We ran r²SCAN+D3(BJ)-ATM on a substitutional C impurity at the N site (next to 5 Sc and 1 Y) in YScN2 (C2/m, No. 12) (1-in-16 replacement) and found that its calculated widest gap in the density of states around EF is 0.230 eV and its calculated gap between the highest occupied and lowest unoccupied levels is 0.000 eV.
When the (10-10) surface plane of CdSn3Se4 (R-3m, No. 166) (film 4.8 angstroms in thickness) is calculated with HISS, the calculated bandgap is 0.96 eV.
We ran GGA-PBEsol on a neutral vacancy on the Pt sublattice (site 1 of 3) in Yb3Pt4 (R-3, No. 148) (supercell of 28 atoms) (remark: doubtful: the average over energy may be far from the value at the Fermi level itself, and can even change the other way) and found that its average DOS within approximately ±0.4 eV of the Fermi level is 6.851 states/eV per atom.
When Nb2VB6 (R-3m, No. 166) is calculated with r2SCAN meta-GGA, the volume is 8.8 A^3/atom.
When La4FeCo3Sn4N4 (I-42m, No. 121) is calculated with GGA-PBEsol, the average DOS within approximately ±0.4 eV of the Fermi level is 0.669 states/eV per atom, the spin polarization near the Fermi level is -31.87 %, the maximum site-projected spin moment is 2.216 Bohr magnetons and the energy of mixing ΔE_mix (reference states: LaCoSnN and LaFeSnN, both in space group P4/nmm) is 4.845 meV atom⁻¹.
When the (111) surface plane of Ir6Al2B (Fm-3m, No. 225) (film 4.5 angstroms in thickness) is calculated with rMS-RPBEl (remark: doubtful: it includes the strain energy of another functional's geometry), the surface energy is 2.49 J/m².
We ran DSH on Y2TaNbO8 (Cm, No. 8) and found that its calculated widest gap in the density of states around EF is 6.554 eV and its calculated gap between the highest occupied and lowest unoccupied levels is 6.554 eV.
When the (010) surface of Zn2SeTe (Cm) (4.1 Å film) is calculated with HISS (remark: doubtful: it includes the strain energy of another functional's geometry), the surface energy is 0.26 J/m².
We ran vdW-DF2 on a substitutional Zn impurity at the Au site in Zr3Au2Al (Fd-3m, No. 227) (1-in-8 replacement) (remark: doubtful: it includes the strain energy of another functional's geometry) and found that its substitution energy E_sub is 0.32 eV.
When a substitutional La impurity at the vanadium site (site 3 of 3) in V5S8 (C2/m, No. 12) (1-in-10 replacement) is calculated with MACE-MPA-0 (machine-learned potential), the substitution energy E_sub is -0.72 eV.
When ZrV6Fe2 (C2/m) is calculated with SevenNet-l3i5 (machine-learned potential), the Debye temperature from elastic constants is 291.3 K.
We ran r²SCAN+D3(BJ)-ATM on a substitutional Cd impurity at the Re site in ReSTe (F-43m, No. 216) (1-in-16 replacement) (remark: doubtful) and found that its substitution energy E_sub is 2.22 eV.
We ran GGA-PBEsol on the (10-10) surface plane of Ru5Ni (R32, No. 155) (film 4.0 angstroms in thickness) and found that its average DOS within approximately ±0.2 eV of the Fermi level is 1.516 states/eV per atom.
When Ge6Si5C (Pmm2, No. 25) is calculated with r²SCAN+SOC, the average DOS within approximately ±0.4 eV of the Fermi level is 0.063 states/eV per atom.
We ran HSE06 hybrid DFT on Nb substituting for Cu (site 2 of 2) in Cu3AsSe4 (I-42m) (1 in 15) (remark: doubtful: the run may have ended in a false, metastable or unconverged electronic or spin state) and found that its substitution energy E_sub is 0.10 eV.
When the (001) surface plane of WRu12 (Im-3, No. 204) (film 3.6 angstroms in thickness) is calculated with HSE06 hybrid DFT, the calculated bandgap is 0.00 eV.